DFT results

crystal; system; functional; remark; result
SiO2 (amorphous, 4.1 surface F per nm²); N atom (bonded to 2 C and Hf, and to Si of the surface) of intact adsorbed HfCp(NMe2)3, coverage = 0.69/nm2; r2SCAN+rVV10; "one small patch, and a learned potential made the glass; the surface is metastable, as it has a lower form"; "bond length N-C 1.49 Å; bond length N-Hf 2.37 Å; bond length N-Si (to the surface) 1.86 Å; height above the adsorbate-free surface's top heavy atom 0.6 Å"
AlH(CH3)2(ads) → AlH(CH3)(ads) + CH3(ads) on Al3Ta(110) (Al termination, Br precoverage 7.2 nm⁻²); lateral cell area: 1.4 nm²; optB88-vdW//rev-vdW-DF2; "the same calculation in rev-vdW-DF2 missed its lab check on clean surfaces' barriers; the layer has a lower arrangement that the search missed; the surface itself rearranges; counts from the reactant's rearranged layer; the top may be too high, as its layer is in a higher form than the reactant's; may include a further rebuilding of the surface; any barrier to entering the layer is left out"; energy of the transition state relative to the gas-phase reactant -0.44 eV
a bilayer of MoSiGeN4 (N-Si-N-Mo-N-Ge-N from the bottom) on WSi2N4 in AbBcBbA BcCaCcB stacking; sites lettered from the bottom, anions in capitals, strained to a common lattice; HSE06 on r2SCAN+rVV10 geometries; not checked against measurements; calculated band gap 1.69 eV
am-Ga2O3; O atom (neighbours Ga at 1.86 Å (which has 5 O), Ga at 1.92 Å (6 O), Ga at 1.95 Å (5 O)), no defects, quench #7, broadening = 1 eV, energy calibrated to expt. ZnO peak; LAK with a full core hole on r2SCAN geometries; "not checked against measurements; a learned potential made the glass"; "peak cross-section of the O K-edge absorption (1st of 3 peaks) 0.95 Mb; peak cross-section of the O K-edge absorption (2nd of 3 peaks) 0.80 Mb; peak cross-section of the O K-edge absorption (3rd of 3 peaks) 0.77 Mb"
O vacancy with 2 N in place of 2 O beside it near the interface of SiO2 on the polar faces of GaN; Ga-face (0001) GaN/a-SiO2 interface 1, 0.7 Å into the SiO2; TASK; "one site in one model; the defect moves or rebonds away from this site; includes a wider rearrangement of the stack; the same calculation in HSE06 missed its lab check"; "transition level above valence band of GaN (+1/0) 0.59 eV; transition level above valence band of GaN (0/-1) 2.82 eV"
amorphous mixed oxide of indium, gallium and zinc in the atomic proportions 2:3:1; "O atom (of a hydroxyl; neighbours Ga at 1.91 Å (which has 4 O), In at 2.25 Å (5 O), Zn at 2.45 Å (5 O); H at 0.982 Å; 0.98 Å from the defect) at interstitial H (charge +1; as a hydroxyl; nearest metals Ga at 2.5 Å, In at 2.7 Å, In at 2.9 Å, Zn at 3.1 Å and Ga at 3.1 Å), 1 eV smearing, energy calibration from the experimental ZnO peak position"; r2SCAN with a full core hole; "not checked against measurements; a learned potential made the glass"; peak cross-section of the O K-edge absorption (the only peak) 1.50 Mb
dissociation of SiCl2CH3* into SiClCH3* and Cl* on the Si-terminated HfSi(210) surface (lattice parameters b < c < a); -; rev-vdW-DF2; not checked against measurements; reaction energy (each species adsorbed separately) -0.22 eV
O-back-bonded Si dangling bond (two Si neighbours plus one O) near SiO2 on Si(001), model 3; 0.7 Å into the Si from interface 2, total charge -1, reaction: Si-H + H in a bond of the channel → bare Si + H2; r2SCAN meta-GGA; "one path at one site in one model; the bonds that change differ from those named; more than one step, with one saddle converged; the products have a lower arrangement; only H's modes are counted; the same calculation in HSE06 missed its lab check"; "zero-point correction to the forward barrier (with hydrogen) -0.139 eV; zero-point correction to the forward barrier (with deuterium) -0.098 eV; zero-point correction to the reverse barrier (with hydrogen) -0.099 eV; zero-point correction to the reverse barrier (with deuterium) -0.070 eV; zero-point correction to the reaction energy (with hydrogen) -0.040 eV; zero-point correction to the reaction energy (with deuterium) -0.028 eV"